Calculated properties

crystal, system, method, shortest nonbonded distance from adsorbate C to surface H [Å]
"hexafluorobutadiene adsorbed on 4H-SiC(0001), with one H on each top Si atom", "undissociated, 1.02 molecules/nm²", r2SCAN+rVV10, 2.87